DFT results

Ta2Tl4S11 in P-1; r2SCAN+rVV10; cohesive energy 4.19 eV atom⁻¹
NaCl-type CeN; r2SCAN+rVV10; cohesive energy 6.32 eV atom⁻¹ [measured: cohesive energy 293 kcal/mol (six-coordinate structure)]
Bi2Rb in Fd-3m; r2SCAN+rVV10; cohesive energy 2.35 eV atom⁻¹
chalcopyrite ZnSiP2 in I-42d; r2SCAN+rVV10; cohesive energy 3.79 eV atom⁻¹
spinel Cr2CdSe4 in Fd-3m; DFT (r2SCAN); cohesive energy 3.44 eV atom⁻¹
V5Ge3 in I4/mcm; DFT (r2SCAN); cohesive energy 4.78 eV atom⁻¹
Co2Si in Pnma; DFT (r2SCAN); cohesive energy 5.00 eV atom⁻¹
strontianite (SrCO3), geometry: r2SCAN; diffusion Monte Carlo; cohesive energy 6.00 eV atom⁻¹
ZrGeTe4 in Cmc21; DFT (r2SCAN); cohesive energy 3.71 eV atom⁻¹
rock-salt BaS, structure relaxed with r2SCAN+rVV10; diffusion Monte Carlo; cohesive energy 4.87 eV atom⁻¹ [measured: cohesive energy 218 kcal/mol]
In4Te3 in Pnnm; DFT (r2SCAN); cohesive energy 2.74 eV atom⁻¹
rock-salt LaP in Fm-3m; r2SCAN+rVV10; cohesive energy 5.71 eV atom⁻¹ [measured: cohesive energy 1050 kJ/mol (heats of formation)]